Simulation summary

rev-vdW-DF2 run on Ti3VC2P2 in P-3m1 finished: calculated band-gap energy = 0.0 eV
BEEF-vdW run on RhCo3Ag2 in Amm2 finished: calculated band-gap energy = 0.0 eV
HSE06 run on TiAuNiGa in F-43m, keeping the TiPdNiGa lattice finished: calculated band-gap energy = 0.0 eV
MS2 run on SbTiO3 in R3m finished: calculated band-gap energy = 0.0 eV
r2SCAN+rVV10 run on Co3FeSe4S4 in C2/m finished: calculated band-gap energy = 0.0 eV
GGA-PBEsol run on Ti2ZnGa in P4/mmm, under biaxial strain of +2.4% in the (001) plane finished: calculated band-gap energy = 0.0 eV
GW (G₀W₀@r2SCAN) run on C12H6N2O2S2 in P21/c, at 2 GPa finished: calculated band-gap energy = 2.3 eV
revM06 run on GaAl5P5As in P3m1 finished: calculated band-gap energy = 3.2 eV
GGA-PBEsol run on TiMn4Mo in F-43m finished: calculated band-gap energy = 0.0 eV
GW (G₀W₀@PBEsol) run on L12 PtNi3, nonmagnetic calculation finished: calculated band-gap energy = 0.0 eV
GGA-PBEsol run on CoNiSi in Pnma, 15 GPa finished: calculated band-gap energy = 0.0 eV
HSE06+D3(BJ) run on W2V2S5Te3 in P3m1, on the lattice of W2Mo2S5Te3 finished: calculated band-gap energy = 0.0 eV
HSE06 run on AgCuZn4 in C2/m, (100) plane strained biaxially by -4.5%, remaining dimensions unchanged (remark: doubtful: it relaxed to a cell whose proportions differ from the given one's by over 8%) finished: calculated band-gap energy = 0.0 eV
LAK run on Zr2NiBiP in P63/mmc finished: calculated band-gap energy = 0.0 eV
rMS-RPBEl run on Ag2CuAl5 in Cmmm finished: calculated band-gap energy = 0.0 eV
r²SCAN run on Pb2CdSnTe4 in Cccm, +1.6% [100] uniaxial strain finished: calculated band-gap energy = 0.0 eV